Simulation summary

## trigonal Ni4PdCo5 (space group P3m1)
SevenNet-l3i5 (machine-learned potential) results
ΔHf: 0.03 eV per atom